Task: estimate the r2SCAN+rVV10//rev-vdW-DF2 result for orthorhombic PdSi (remark: not checked against measurements; counts from a falsely ferromagnetic state of an element).
Answer: formation free energy at 200 °C including harmonic vibrational contributions -0.527 eV per atom, formation free energy at 300 °C including harmonic vibrational contributions -0.529 eV per atom and formation free energy at 400 °C including harmonic vibrational contributions -0.531 eV per atom

Q: What does RPBE//rev-vdW-DF2 give for Sc₃P (Pnma, no. 62) (remark: not checked against measurements)?
A: The free energy of formation from the elements (solid Sc + black phosphorus) at 200 °C, harmonic approximation is -0.793 eV per atom, the free energy of formation from the elements (solid Sc + black phosphorus) at 300 °C, harmonic approximation is -0.790 eV per atom and the free energy of formation from the elements (solid Sc + black phosphorus) at 400 °C, harmonic approximation is -0.788 eV per atom.

Q: What does r2SCAN+rVV10//rev-vdW-DF2 give for Zr2Si (I4/mcm) (remark: not checked against measurements)?
A: The formation free energy at 200 °C including harmonic vibrational contributions is -0.831 eV per atom, the formation free energy at 300 °C including harmonic vibrational contributions is -0.825 eV per atom and the formation free energy at 400 °C including harmonic vibrational contributions is -0.820 eV per atom.

Q: What does optB88-vdW//rev-vdW-DF2 give for Pt₆Si₅ (P2₁/m, no. 11) (remark: not checked against measurements)?
A: The formation free energy at 200 °C including harmonic vibrational contributions is -0.607 eV per atom, the formation free energy at 300 °C including harmonic vibrational contributions is -0.608 eV per atom and the formation free energy at 400 °C including harmonic vibrational contributions is -0.609 eV per atom.

Task: estimate the optB88-vdW//rev-vdW-DF2 result for CdCl2-type CoCl₂ (remark: not checked against measurements; open d shells are described poorly without a U).
Answer: formation free energy at 200 °C including harmonic vibrational contributions, with solid Co and Cl₂ gas at 1 bar as reference states -0.554 eV per atom, formation free energy at 300 °C including harmonic vibrational contributions, with solid Co and Cl₂ gas at 1 bar as reference states -0.505 eV per atom and formation free energy at 400 °C including harmonic vibrational contributions, with solid Co and Cl₂ gas at 1 bar as reference states -0.457 eV per atom

Q: What does rev-vdW-DF2 give for B2 AlIr (Pm3̄m, no. 221) (remark: not checked against measurements)?
A: The formation free energy at 200 °C including harmonic vibrational contributions is -0.902 eV per atom, the formation free energy at 300 °C including harmonic vibrational contributions is -0.897 eV per atom and the formation free energy at 400 °C including harmonic vibrational contributions is -0.892 eV per atom.

Task: estimate the rev-vdW-DF2 result for W₂N (R3̄m, no. 166) (remark: not checked against measurements).
Answer: formation free energy at 200 °C including harmonic vibrational contributions, with solid W and N₂ gas at 1 bar as reference states -0.132 eV per atom, formation free energy at 300 °C including harmonic vibrational contributions, with solid W and N₂ gas at 1 bar as reference states -0.103 eV per atom and formation free energy at 400 °C including harmonic vibrational contributions, with solid W and N₂ gas at 1 bar as reference states -0.075 eV per atom

Task: estimate the optB88-vdW//rev-vdW-DF2 result for WI2 (Cmce) (remark: not checked against measurements).
Answer: formation free energy at 200 °C including harmonic vibrational contributions, with solid W and I2 gas at 1 bar as reference states -0.208 eV per atom, formation free energy at 300 °C including harmonic vibrational contributions, with solid W and I2 gas at 1 bar as reference states -0.154 eV per atom and formation free energy at 400 °C including harmonic vibrational contributions, with solid W and I2 gas at 1 bar as reference states -0.101 eV per atom

Task: estimate the optB88-vdW//rev-vdW-DF2 result for tetragonal Zn₃P₂ (remark: not checked against measurements).
Answer: free energy of formation from the elements (solid Zn + black phosphorus) at 200 °C, harmonic approximation -0.227 eV per atom, free energy of formation from the elements (solid Zn + black phosphorus) at 300 °C, harmonic approximation -0.230 eV per atom and free energy of formation from the elements (solid Zn + black phosphorus) at 400 °C, harmonic approximation -0.232 eV per atom

Q: What does r2SCAN+rVV10//rev-vdW-DF2 give for nickelphosphide (Ni₃P) (remark: not checked against measurements)?
A: The free energy of formation from the elements (solid Ni + black phosphorus) at 200 °C, harmonic approximation is -0.450 eV per atom, the free energy of formation from the elements (solid Ni + black phosphorus) at 300 °C, harmonic approximation is -0.451 eV per atom and the free energy of formation from the elements (solid Ni + black phosphorus) at 400 °C, harmonic approximation is -0.452 eV per atom.

Task: estimate the r2SCAN+rVV10//rev-vdW-DF2 result for MoO₂I₂ (C2/c, no. 15) (remark: not checked against measurements; has imaginary modes; its phonons are doubtful).
Answer: harmonic free energy of formation at 200 °C from solid Mo and O₂ gas at 1 bar and I2 gas at 1 bar -1.062 eV per atom, harmonic free energy of formation at 300 °C from solid Mo and O₂ gas at 1 bar and I2 gas at 1 bar -0.995 eV per atom and harmonic free energy of formation at 400 °C from solid Mo and O₂ gas at 1 bar and I2 gas at 1 bar -0.930 eV per atom

Task: estimate the r2SCAN+rVV10//rev-vdW-DF2 result for Al₉Co₂ (P2₁/c, no. 14) (remark: not checked against measurements).
Answer: formation free energy at 200 °C including harmonic vibrational contributions -0.264 eV per atom, formation free energy at 300 °C including harmonic vibrational contributions -0.261 eV per atom and formation free energy at 400 °C including harmonic vibrational contributions -0.257 eV per atom

Task: estimate the r2SCAN+rVV10//rev-vdW-DF2 result for CsCl-type RuSi (Pm3̄m, no. 221) (remark: not checked against measurements).
Answer: formation free energy at 200 °C including harmonic vibrational contributions -0.668 eV per atom, formation free energy at 300 °C including harmonic vibrational contributions -0.669 eV per atom and formation free energy at 400 °C including harmonic vibrational contributions -0.670 eV per atom

Task: estimate the optB88-vdW//rev-vdW-DF2 result for cementite-type Pd₃Si (remark: not checked against measurements; counts from a falsely ferromagnetic state of an element).
Answer: formation free energy at 200 °C including harmonic vibrational contributions -0.553 eV per atom, formation free energy at 300 °C including harmonic vibrational contributions -0.554 eV per atom and formation free energy at 400 °C including harmonic vibrational contributions -0.556 eV per atom

Task: estimate the rev-vdW-DF2 result for CuP10 (P-1) (remark: not checked against measurements).
Answer: free energy of formation from the elements (solid Cu + black phosphorus) at 200 °C, harmonic approximation -0.049 eV per atom, free energy of formation from the elements (solid Cu + black phosphorus) at 300 °C, harmonic approximation -0.048 eV per atom and free energy of formation from the elements (solid Cu + black phosphorus) at 400 °C, harmonic approximation -0.047 eV per atom

Q: What does r2SCAN+rVV10//rev-vdW-DF2 give for Al₃Hf₂ (Fdd2, no. 43) (remark: not checked against measurements)?
A: The formation free energy at 200 °C including harmonic vibrational contributions is -0.457 eV per atom, the formation free energy at 300 °C including harmonic vibrational contributions is -0.452 eV per atom and the formation free energy at 400 °C including harmonic vibrational contributions is -0.447 eV per atom.